Q: What does ωB97X-D3(BJ) give for gaseous RuO3(NH2NH)(OH) (remark: a species has a lower, rearranged form)?
A: The dipole moment is 5.53 D.

Q: What does hybrid DFT (HSE06) give for As on Y's site in YAl3N4 [Cm] (an ordered alloy) (remark: a further charge may be stable)?
A: The highest stable charge is 2 e and the lowest stable charge is 0.00 e.

Q: What does BEEF-vdW on rescaled rev-vdW-DF2 geometries give for a single Nb_Si defect 2.5 Å beneath the Si-terminated t-MoSi$_{2}$(112) surface (remark: the same calculation in rev-vdW-DF2 missed its lab check on pure metals)?
A: The substitution energy (Nb taken from solid Nb, Si returned to solid Si) is 1.30 eV and the segregation energy (from the like site 4.4 Å deep, negative if this site is favored) is -0.29 eV.

Q: What does DFT (r2SCAN) give for an In atom (bonded to 4 O; 3.15 Å from the defect) at interstitial H (charge -1; as H on metal; nearest metals In at 1.8 Å, In at 1.8 Å, Ga at 2.7 Å, Ga at 3.1 Å and In at 3.2 Å) in InGaZnO$_{4}$ in the amorphous state (remark: not checked against measurements; a learned potential made the glass; usually not the lowest form at this charge; without the cell's charged background, about 0.2 eV higher per unit of positive charge; with the core hole its sign may differ)?
A: The initial-state In 1s binding-energy shift (relative to its element's mean in the defect-free film) is -0.02 eV and the initial-state In 1s binding-energy shift (relative to the same atom without the defect) is 0.09 eV.

Task: estimate the RPBE//rev-vdW-DF2 result for the reaction Rh(cod)(Cp)* → Rh(Cp)* + cod* on Rh(111) (cod: 1,5-cyclooctadiene) (remark: DFT didn't follow the whole path; the reactant is unbound in this method, so this means little).
Answer: activation barrier from the adsorbed reactant 2.06 eV

Task: estimate the DFT (r2SCAN) result for a nearest-neighbor V$_{\mathrm{O}}$–F$_{\mathrm{O}}$ pair in m-HfO$_{2}$ (on the O site with 4 Hf neighbours at a mean 2.20 Å and the O site with 3 Hf neighbours at a mean 2.08 Å, net spin 0 μB at charge +1 and 1 μB at charge 0) (remark: this method missed its lab check).
Answer: transition level above valence band (+1/0) 4.15 eV and transition level below conduction band (+1/0) 0.43 eV

Q: What does r2SCAN+rVV10 give for interstitial C inside the layer in free-standing monolayer 2H-MoTe2 (remark: not checked against measurements)?
A: The formation energy when neutral (from graphite) is 2.73 eV.

Q: What does r2SCAN+rVV10 give for (2,4-dimethylpentadienyl)(ethylcyclopentadienyl)ruthenium adsorbed on bare W(110) (1.13 nm² cell) (remark: crowded by its periodic images; the adsorbed molecule has a nearly broken bond)?
A: The molecular adsorption energy (negative if bound) is -4.43 eV.

Q: What does r2SCAN+rVV10 give for the reaction Hthd → thd* + H* (by O-H scission, opening one of the surface's Si-O bonds; Hthd = 2,2,6,6-tetramethyl-3,5-heptanedione (enol)) on amorphous SiO2 with 4.1 OH per nm² (1.45 nm² cell) (remark: one patch of a glass that a learned potential made; the slab has a lower form)?
A: The H-O distance at the transition state (a bond that the reaction forms) is 1.01 Å, the O-Si distance at the transition state (a bond that the reaction forms) is 1.66 Å, the O-H distance at the transition state (a bond that the reaction breaks) is 1.50 Å, the O-Si distance at the transition state (a bond that the reaction breaks) is 2.39 Å and the lower bound on the transition state's imaginary frequency is 78 cm-1.

Task: estimate the B2GP-PLYP-D3(BJ)//ωB97X-D3(BJ) result for the gas-phase ion-pair formation e⁻ + P2 → P⁺ + P⁻ + e⁻ (parent molecule: diphosphorus) (remark: not checked against measurements).
Answer: thermochemical threshold energy at 0 K 14.56 eV

Task: estimate the binary-encounter-Bethe (BEB) theory on Hartree-Fock orbitals with an ωB97M-V threshold result for gaseous Rh(thd)(CO)2 (name: dicarbonyl(2,2,6,6-tetramethyl-3,5-heptanedionato)rhodium) (remark: not checked against measurements; Hartree-Fock's electronic state may differ from DFT's).
Answer: total electron-impact ionization cross section at 10 eV 0.351 Å², total electron-impact ionization cross section at 12 eV 1.09 Å², total electron-impact ionization cross section at 15 eV 3.59 Å², total electron-impact ionization cross section at 20 eV 10.8 Å², total electron-impact ionization cross section at 30 eV 23.2 Å² and total electron-impact ionization cross section at 50 eV 34.7 Å²

Q: What does DFT (LDA) give for vacancy-compensated Mn-doped Pca2₁ HfO$_{2}$, Mn on 3.12% of cation sites and vacancies on 1.56% of O sites (stress-free, one quasi-random Hf31MnO63 cell) (remark: not checked against measurements)?
A: The lattice constant a is 5.177 Å, the lattice constant b is 4.973 Å and the lattice constant c is 5.009 Å.